First-principles data

We ran hybrid DFT (HSE06) on Mn substituting for Pt (next to 8 Al, 2 Cu and 1 Pt) in Pt2NiCuAl6 (Cm) (1 in 6) and found that its ΔE_sub is 4.7 eV.
When neutral argon in an interstitial position (Ar_i) in tetragonal BeZnTe2 (#115) (32-atom cell) is calculated with revPBE0, the calculated largest energy gap near the Fermi level is 2.973 eV and the calculated highest occupied to lowest unoccupied eigenvalue gap is 2.973 eV.
We ran DFT (r2SCAN) on orthorhombic Ca2Y4Ag3 (#38) and found that its mass density is 4.995 g cm⁻³, its average nearest-neighbor distance ⟨dNN⟩ is 2.957 angstrom, its unit-cell edge length a is 5.016 angstrom, its lattice parameter b is 13.28 angstrom, its c is 7.579 angstrom and its average distance from Ca to its 4 nearest neighbors is 3.049 angstrom.
When a neutral scandium interstitial (Sc_i) in orthorhombic ordered YSc1.5In0.5N3 (#25) (24-atom cell, from the pure elements) is calculated with vdW-DF3-opt1, the defect formation enthalpy ΔHf is 4.2 eV.
We ran HSE12s on orthorhombic Sc7Co2S2 (#44) and found that its calculated band gap is 0.0 eV.
We ran vdW-DF3-opt2 on germanium replacing boron (GeB) in cubic In3BN4 (#215) (1 in 8) and found that its calculated highest occupied to lowest unoccupied eigenvalue gap is 0.000 eV.
When W substituting for V in VSe (Cmcm) (1 in 16) is calculated with GW (G0W0 from HSE06), the calculated largest energy gap near the Fermi level is 1.344 eV and the calculated highest occupied to lowest unoccupied eigenvalue gap is 1.344 eV.
When Ni8AgCu4Sn3 (Pmmm) is calculated with HISS, the density of states within about 0.4 eV of the Fermi energy is 0.259 states/eV per atom.